Simulation summary

(110) ordered Ba₀.₂₅Ca₀.₇₅Se surface [P4/mmm], t_film = 12.2 Å
functional: hybrid DFT (HSE06)
E_surf: 0.27 J/m2

(112̄0) Mo₂GaC surface [R3m], t_film = 7.5 Å
functional: hybrid DFT (HSE06)
remark: doubtful: it includes the strain energy of another functional's geometry
E_surf: 2.42 J/m2